Q: What does PBEsol+SOC give for tetragonal Mn₂GeSn in P4/mmm (remark: not the ground state)?
A: The magnetization M is 0.84 Bohr magnetons per atom.